First-principles data

## Co₄ScTa [#216]
r²SCAN results
n(Sc 3d) per atom summed over filled states: 2.0
occupied Sc 3d band center relative to the Fermi level: -2.49 eV
n(Ta 5d) per atom summed over filled states: 4.1
occupied Ta 5d band center relative to the Fermi level: -2.76 eV
n(Co 3d) per atom summed over filled states: 7.8
occupied Co 3d band center relative to the Fermi level: -2.60 eV

## LiO₁₃V₆ [#12]
r²SCAN+U results
n(V 3d) per atom summed over filled states: 3.0
occupied V 3d band center relative to the Fermi level: -4.33 eV
n(O 2p) per atom summed over filled states: 4.8
occupied O 2p band center relative to the Fermi level: -4.53 eV